First-principles data

At the r²SCAN+rVV10 level, Hf₀.₅Zr₀.₅O₂, tetragonal, S.G. P42/nmc, cation sites 3.12% La and 3.12% Ta (stress-free, one quasi-random Hf15Zr15LaTaO64 cell) shows a mean Bader charge of La of 2.15 e, a mean Bader charge of Hf of 2.74 e, a mean Bader charge of Zr of 2.70 e, a mean Bader charge of Ta of 3.01 e and a mean Bader charge of O of -1.35 e.
At the r²SCAN+rVV10 level, tetragonal (P42/nmc) HfO2 with La on 6.25% of the cation sites and compensating vacancies on 1.56% of the O sites (clamped to the polar phase's (001) plane at -1% biaxial strain, in its own lowest orientation, one quasi-random Hf30La2O63 cell) (remark: the tetragonal cell is distorted, and is tetragonal only on average) shows a mean Bader charge of La of 2.15 e, a mean Bader charge of Hf of 2.73 e and a mean Bader charge of O of -1.37 e.
According to r²SCAN+rVV10, polar orthorhombic (space group No. 29) ZrO₂ co-substituted with La (6.25% of cation sites) and Si (3.12% of cation sites) plus compensating O-site vacancies (1.56% of O sites) (stress-free, one quasi-random Zr29La2SiO63 cell) has a mean Bader charge of La of 2.16 e, a mean Bader charge of Zr of 2.69 e, a mean Bader charge of Si of 3.30 e and a mean Bader charge of O of -1.36 e.
At the r²SCAN+rVV10 level, polar o-Hf₀.₅Zr₀.₅O₂ with 6.25% of the cations replaced by La and 1.56% of the O sites left vacant as compensation (clamped to the polar phase's (111) plane at +1% biaxial strain, in its own lowest orientation, one quasi-random Hf15Zr15La2O63 cell) shows a mean Bader charge of La of 2.14 e, a mean Bader charge of Hf of 2.73 e, a mean Bader charge of Zr of 2.68 e and a mean Bader charge of O of -1.36 e.
At the r²SCAN+rVV10 level, polar orthorhombic (space group No. 29) ZrO₂ co-substituted with La (3.12% of cation sites) and Y (3.12% of cation sites) plus compensating O-site vacancies (1.56% of O sites) (stress-free, one quasi-random Zr30LaYO63 cell) shows a mean Bader charge of La of 2.12 e, a mean Bader charge of Zr of 2.68 e, a mean Bader charge of Y of 2.25 e and a mean Bader charge of O of -1.35 e.
According to r²SCAN+rVV10, ZrO₂ in the monoclinic P21/c phase, La substituting on 12.5% of cation sites and F on 6.25% of anion sites (stress-free, one quasi-random Zr28La4O60F4 cell) has a mean Bader charge of La of 2.17 e, a mean Bader charge of Zr of 2.68 e, a mean Bader charge of O of -1.34 e and a mean Bader charge of F of -0.81 e.
According to r²SCAN+rVV10, polar orthorhombic (space group No. 29) Hf₀.₅Zr₀.₅O₂ co-substituted with La (6.25% of cation sites) and Si (3.12% of cation sites) plus compensating O-site vacancies (1.56% of O sites) (stress-free, one quasi-random Zr15Hf14La2SiO63 cell) has a mean Bader charge of La of 2.15 e, a mean Bader charge of Hf of 2.73 e, a mean Bader charge of Zr of 2.69 e, a mean Bader charge of Si of 3.28 e and a mean Bader charge of O of -1.37 e.
According to r²SCAN+rVV10, the P21/c monoclinic phase of ZrO₂ with La dopants at 6.25% of cation sites and charge-neutralizing O vacancies at 1.56% of sites (clamped to the polar phase's (001) plane at +2% biaxial strain, in its own lowest orientation, one quasi-random Zr30La2O63 cell) has a mean Bader charge of La of 2.14 e, a mean Bader charge of Zr of 2.68 e and a mean Bader charge of O of -1.34 e.
At the r²SCAN+rVV10 level, polar orthorhombic (Pca21) Hf₀.₅Zr₀.₅O₂ with La on 6.25% of the cation sites and Ta on 6.25% of the cation sites ((001) film at -2% biaxial strain, one quasi-random Hf14Zr14La2Ta2O64 cell) shows a mean Bader charge of La of 2.14 e, a mean Bader charge of Hf of 2.72 e, a mean Bader charge of Zr of 2.68 e, a mean Bader charge of Ta of 3.03 e and a mean Bader charge of O of -1.34 e.
According to r²SCAN+rVV10, tetragonal Hf₀.₅Zr₀.₅O₂ in P42/nmc with La at 12.5% and Ge at 6.25% of the cation sites and O vacancies at 3.12% of the O sites for charge neutrality (stress-free, one quasi-random Hf13Zr13La4Ge2O62 cell) (remark: the tetragonal cell is distorted, and is tetragonal only on average; the atoms moved further after the cell was relaxed, which leaves some stress) has a mean Bader charge of La of 2.16 e, a mean Bader charge of Hf of 2.72 e, a mean Bader charge of Zr of 2.68 e, a mean Bader charge of Ge of 2.49 e and a mean Bader charge of O of -1.35 e.
At the r²SCAN+rVV10 level, polar orthorhombic (Pca21) ZrO2 with La on 3.12% of the cation sites, Al on 3.12% of the cation sites and compensating vacancies on 1.56% of the O sites (stress-free, one quasi-random Zr30LaAlO63 cell) shows a mean Bader charge of La of 2.12 e, a mean Bader charge of Zr of 2.68 e, a mean Bader charge of Al of 2.58 e and a mean Bader charge of O of -1.35 e.
At the r²SCAN+rVV10 level, tetragonal (P42/nmc) Hf0.75Zr0.25O2 with La on 12.5% of the cation sites and compensating vacancies on 3.12% of the O sites (stress-free, one quasi-random Hf21Zr7La4O62 cell) (remark: the tetragonal cell is distorted, and is tetragonal only on average; nearer to cubic than to tetragonal) shows a mean Bader charge of La of 2.15 e, a mean Bader charge of Hf of 2.73 e, a mean Bader charge of Zr of 2.69 e and a mean Bader charge of O of -1.37 e.